Calculated properties

At the transition-state theory on rev-vdW-DF2//r²SCAN+rVV10 level, Mo(C6H6)2 adsorbed on a full inhibitor layer of (dimethylamino)trimethylsilane (bound by SiMe3(NMe2) → SiC5H14N* + ½ H2; 2.0 per nm²) on clean (110) surface of molybdenum (lateral cell area: 1.54 nm²) (remark: not checked against measurements; a structure isn't fully relaxed; with estimated vibrations) shows an Arrhenius activation energy for molecular desorption (250 °C) of 0.44 eV, a 150 °C rate constant for desorption as the intact molecule, as log10(k/s⁻¹) of 11.1, a 250 °C rate constant for desorption as the intact molecule, as log10(k/s⁻¹) of 12.2 and a 350 °C rate constant for desorption as the intact molecule, as log10(k/s⁻¹) of 12.8.
According to transition-state theory on optB88-vdW//r²SCAN+rVV10, tris(acetylacetonato)iridium adsorbed on a full inhibitor layer of (dimethylamino)trimethylsilane (bound by SiMe3(NMe2) + H* → SiC3H9* + C2H7N; 2.8 per nm²) on amorphous SiO2 with 4.1 OH per nm² (1.45 nm² cell) (remark: not checked against measurements; crowded by its periodic images; one patch of a glass that a learned potential made; the slab has a lower form; with estimated vibrations) has an Arrhenius activation energy for molecular desorption (250 °C) of 1.13 eV, a 150 °C rate constant for desorption as the intact molecule, as log10(k/s⁻¹) of 5.4, a 250 °C rate constant for desorption as the intact molecule, as log10(k/s⁻¹) of 8.0 and a 350 °C rate constant for desorption as the intact molecule, as log10(k/s⁻¹) of 9.7.
At the transition-state theory on optB88-vdW//r²SCAN+rVV10 level, HfCl4 adsorbed on a full inhibitor layer of 3-hexyne (bound by hexyne + H* → C6H11*; 2.5 per nm²) on amorphous HfO2 with 6.7 OH/nm² (lateral cell area: 1.19 nm²) (remark: not checked against measurements; one patch of a glass that a learned potential made; with estimated vibrations) shows an Arrhenius activation energy for molecular desorption (250 °C) of 1.35 eV, a 150 °C rate constant for desorption as the intact molecule, as log10(k/s⁻¹) of 1.3, a 250 °C rate constant for desorption as the intact molecule, as log10(k/s⁻¹) of 4.4 and a 350 °C rate constant for desorption as the intact molecule, as log10(k/s⁻¹) of 6.4.
According to transition-state theory on r²SCAN+rVV10, H2O adsorbed on a full inhibitor layer of aniline (bound by aniline → C6H6N* + ½ H2; 4.5 per nm²) on bare TiN(100) (1.78 nm² cell) (remark: this method missed its lab check on layers' densities and losses) has an Arrhenius activation energy for molecular desorption (250 °C) of 1.23 eV, a log10 A (s⁻¹), molecular desorption, 250 °C of 17.0, a 150 °C rate constant for desorption as the intact molecule, as log10(k/s⁻¹) of 2.4, a 250 °C rate constant for desorption as the intact molecule, as log10(k/s⁻¹) of 5.2, a 350 °C rate constant for desorption as the intact molecule, as log10(k/s⁻¹) of 7.1 and a 450 °C rate constant for desorption as the intact molecule, as log10(k/s⁻¹) of 8.4.